First-principles data

[r²SCAN with HSE06 band edges] CaHfTi2O7 (space group P-1), Co on Hf's site, site 2i at 0.5 0.76 0.97 (remark: further charges may be stable): transition level above valence band (+3/+2) = 1.10 eV, transition level below conduction band (+3/+2) = 3.53 eV, transition level above valence band (+2/0) = 1.42 eV, transition level below conduction band (+2/0) = 3.21 eV, transition level above valence band (0/-1) = 1.53 eV, transition level below conduction band (0/-1) = 3.10 eV
[HSE06 hybrid DFT] β-Si3N4, S interstitial migration, net charge 0 (remark: this method missed its lab check): migration barrier (along [0 0 1]) = 0.83 eV
[r²SCAN with HSE06 band edges] AgZn3GaS5 (space group P1, triclinic), substitutional Li impurity at the Zn site, 1a site at x = 0.01, y = 0.79, z = 0.41, growth conditions giving the lowest defect formation energy (remark: further charges may be stable): formation energy with Fermi level in mid gap = -0.16 eV
[r2SCAN meta-GGA] orthorhombic ZnTa2O6, self-localized electron: trapping energy = 0.28 eV, level below conduction band = 0.72 eV, distortion energy = 0.44 eV
[r²SCAN+rVV10 with HSE06 band edges] CaLaAgTe3 (space group P2_1/m, monoclinic), interstitial H atom, defect formation energy minimized over growth conditions (remark: further charges may be stable): formation energy with Fermi level in mid gap = 1.75 eV
[r²SCAN+rVV10 with HSE06 band edges] CsNaTe (space group P4/nmm, tetragonal), Cs vacancy defect (remark: further charges may be stable): unpaired electrons (charge 0) = 1, unpaired electrons (charge -1) = 0.00
[r2SCAN meta-GGA] B2 IrGa (111), terminated by half a layer of Ir, with Ga beneath: outer atoms move out from slab middle (Ir) = -0.39 Å
[HSE06 hybrid DFT] BaV2O6 (space group C222), O vacancy, site 8l at 0.17 0.0 0.7 (remark: further charges may be stable): transition level above valence band (+2/+1) = 2.85 eV, transition level below conduction band (+2/+1) = 1.50 eV
[HSE06 hybrid DFT] BaCu2Se2 (space group Pnma), K on Ba's site: transition level above valence band (0/-1) = 0.03 eV, transition level below conduction band (0/-1) = 1.66 eV
[r2SCAN meta-GGA] orthorhombic MnAl6 (001), terminated by half a layer of Al, with MnAl2 beneath: work function = 4.30 eV
[r2SCAN meta-GGA] 21R-SiC (space group R3m), (01-12) surface, ending in C over Si and C, from the bulk band edges: electron affinity = 3.92 eV; vs observed: SiC (4H, P63mc): electron affinity = 3.7 eV
[r²SCAN+rVV10] K2SnBr6 (101) (space group P4/mnc, tetragonal), Br-terminated, with KBr beneath: outer atoms move out from slab middle (Br) = -0.07 Å
[r²SCAN with HSE06 band edges] cubic BaSnO3 (space group Pm-3m), interstitial H: transition level above valence band (+1/0) = 2.50 eV, transition level below conduction band (+1/0) = 0.01 eV
[r²SCAN+rVV10] SbPO4 (space group P21/m), (010) surface, ending in O over SbPO2: outer atoms move out from slab middle (O) = -0.01 Å
[r2SCAN meta-GGA] EuAuAs (0001) (space group P6_3/mmc, hexagonal), terminated by half a layer of Eu, with AuAs beneath: moment within spheres of topmost atoms (Eu) = 6.91 μB
[HSE06 hybrid DFT] SrGa2As2 (101) (space group P2/m, monoclinic), Sr-terminated, with Ga beneath, from the bulk band edges: electron affinity = 2.19 eV
[r²SCAN+rVV10] PbSe2 (110) (space group Pa-3, cubic), Se-terminated, with Pb (out of Pb2Se2) and Se beneath, from the bulk band edges: ionization energy = 4.40 eV
[r²SCAN with HSE06 band edges] PdF4 (space group Fdd2, orthorhombic), substitutional S impurity at the F site, 16b (0.11, 0.09, 0.78), μi set by the competing phases the host would decompose into (remark: further charges may be stable): formation energy with Fermi level at valence band top (charge +1) = 5.92 eV, formation energy with Fermi level at valence band top (charge 0) = 7.97 eV
[r²SCAN+U] CaNiCoF6 (space group P42nm), (110) surface, ending in 2 F over F: outer atoms move out from slab middle (F) = -0.09 Å
[r²SCAN with HSE06 band edges] Bi6HfO8(PO4)2 (space group C2, monoclinic), Hf self-interstitial, defect formation energy minimized over growth conditions (remark: further charges may be stable): formation energy with Fermi level at valence band top (charge +5) = -5.70 eV, formation energy with Fermi level at valence band top (charge +4) = -5.01 eV, formation energy with Fermi level at valence band top (charge +3) = -2.93 eV, formation energy with Fermi level at valence band top (charge +2) = -0.94 eV, formation energy with Fermi level at valence band top (charge +1) = 2.71 eV, formation energy with Fermi level at valence band top (charge 0) = 6.77 eV
[r²SCAN with HSE06 band edges] stillwellite-type LaSiBO5 (space group P3_1, trigonal), substitutional Ge impurity at the B site: emission width at 300 K (electron capture at charge 0) = 0.86 eV
[r2SCAN meta-GGA] LaRu2RhB2 (space group Cmmm), (110) surface, ending in LaRu over B: work function = 3.69 eV
[r²SCAN+rVV10 with HSE06 band edges] C18H6F6N2O4 (space group P2_1/c, monoclinic), N vacancy defect: unpaired electrons (charge +1) = 0.00, unpaired electrons (charge 0) = 1, unpaired electrons (charge -1) = 0.00
[HSE06 hybrid DFT] HfZrO4 (space group Pc), Si on Hf's site next to Sr on Hf's site, an ordered alloy (remark: the host may rearrange around Si_Hf–Sr_Hf(0); the host may rearrange around Sr_Hf(+2)): binding energy (positive if they attract) (Fermi level at the host's own trapped hole's level) = 0.41 eV